Q: What does HSE06 + spin-orbit coupling give for electron transport in Ba2H6Mg (P-3m1, trigonal)?
A: The Seebeck coefficient at 600 K (doping 1e+18 per cm³) is -616 μV/K, the Seebeck coefficient at 600 K (doping 1e+19 per cm³) is -420 μV/K, the Seebeck coefficient at 600 K (doping 1e+20 per cm³) is -238 μV/K and the Seebeck coefficient at 600 K (doping 1e+21 per cm³) is -99 μV/K.

Task: estimate the r2SCAN+U result for BaO7Si2V (Cmcm, orthorhombic).
Answer: spontaneous polarisation 0.0 μC/cm²

Task: estimate the r2SCAN+rVV10 result for RbEuI3 (Cmcm) (at 300 K).
Answer: cubic forces at classical thermal displacements percent of harmonic 28, four phonon percent of heat carrying phonons scattering 21 and tunnelling percent of conductivity 25

Q: What does r2SCAN meta-GGA give for O7PdS2 (P21/c, monoclinic)?
A: The vibrational free energy (50 K) is 94 meV/atom, the vibrational free energy (100 K) is 92 meV/atom, the vibrational free energy (200 K) is 83 meV/atom, the vibrational free energy (298 K) is 67 meV/atom, the vibrational free energy (600 K) is -12 meV/atom and the vibrational free energy (1000 K) is -167 meV/atom.

Q: What does r2SCAN+U give for NiO8PdV2 (P-3m1, trigonal) (at 300 K)?
A: The frequency below which heat is carried in 100 nm grains (50%) is 96 cm-1 and the frequency below which heat is carried in 100 nm grains (90%) is 291 cm-1.

Q: What does r2SCAN meta-GGA give for ZnAl4O7 (C2/c)?
A: The electron Frohlich coupling is 2.97, the electron polaron binding is 172 meV, the electron polaron mass is 0.77 m_e and the mean longitudinal polar phonon is 56 meV.

Task: estimate the r2SCAN meta-GGA result for BaFNSr (R3m, rhombohedral).
Answer: formation energy -2.00 eV/atom

Task: estimate the r2SCAN meta-GGA result for Hf2La2O7 (Cmc21, orthorhombic).
Answer: largest Pockels coefficient 3.20 pm/V, largest n3r 29.7 pm/V and largest n3r over the permittivity along the field 0.65 pm/V

Q: What does r2SCAN+rVV10 give for Ba2SrTe3 (P-3m1, trigonal) (at 600 K)?
A: The median free path (heat carriers) is 14 nm, the median speed (heat carriers) is 1.7 km/s and the median lifetime (heat carriers) is 7.2 ps.

Task: estimate the r2SCAN+rVV10 result for LaSbTe (P4/nmm) (remark: In frozen waves, with the same functional and other k-points, the mode nearest to the one at 112i cm⁻¹ lies at 67i, so that frequency is doubtful).
Answer: bulk modulus 60 GPa

Q: What does r2SCAN meta-GGA give for NaAl(CO3)(OH)2 (Imma)?
A: The static dielectric constant is 5.5.

Task: estimate the r2SCAN meta-GGA result for YRhSi (Pnma).
Answer: mean on site force constant (Y) 131 N/m, mean on site force constant (Rh) 122 N/m and mean on site force constant (Si) 139 N/m

Q: What does r2SCAN meta-GGA give for Be3O4Sr (P-62c, hexagonal)?
A: The elastic constant (C11) is 312 GPa, the elastic constant (C12) is 101 GPa, the elastic constant (C13) is 50.8 GPa, the elastic constant (C33) is 308 GPa and the elastic constant (C44) is 53.7 GPa.

Task: estimate the r2SCAN meta-GGA result for antifluorite GeMg2.
Answer: band gap's slope at 300 K (by thermal expansion) 0.04 meV/K, band gap's zero point shift (by thermal expansion) 6 meV and band gap's shift at 300 K (by thermal expansion) 14 meV

Q: What does r2SCAN meta-GGA give for Na4O5U (I4/m, tetragonal) (at 300 K)?
A: The cubic forces at classical thermal displacements percent of harmonic is 17, the four phonon percent of heat carrying phonons scattering is 16 and the tunnelling percent of conductivity is 6.

Task: estimate the r2SCAN meta-GGA result for BCa2FN2 (Pnma, orthorhombic).
Answer: mean phonon frequency (Ca) 214 cm-1, mean phonon frequency (B) 791 cm-1, mean phonon frequency (N) 518 cm-1 and mean phonon frequency (F) 250 cm-1